First-principles data

Q: What does rev-vdW-DF2 give for 1,3-dimethylimidazol-2-ylidene adsorbed on Ru(0001), with a full layer of H in fcc hollows (undissociated, 0.99 molecules/nm²) (remark: at best metastable, as a reacted form is lower in r2SCAN+rVV10)?
A: The shortest interfacial C-Ru bond, adsorbate C to substrate Ru is 2.08 Å.